First-principles data

bare Mo(110) versus amorphous Si₃N₄ with 4.3 NH₂ and 4.3 NH per nm², initial uptake of Mo(CO)6 after the inhibitor aniline (100 Pa; a full layer wherever it stays), precursor partial pressure 10 Pa | transition-state theory on rev-vdW-DF2//r2SCAN+rVV10 (no better than guessing on published processes) (remark: this method missed its lab check on sticking probabilities; first steps on ideal surfaces, not a film's selectivity; one patch of a glass that a learned potential made; the slab has a lower form; this approach missed its lab check on selectivity; uptake on Mo(110) may be too low) | log10 of the uptake selectivity for Mo(110) over Si₃N₄ (ratio of rates) at 150 °C -6.0 | log10 of the uptake selectivity for Mo(110) over Si₃N₄ (ratio of rates) at 250 °C -5.5 | log10 of the uptake selectivity for Mo(110) over Si₃N₄ (ratio of rates) at 350 °C -5.3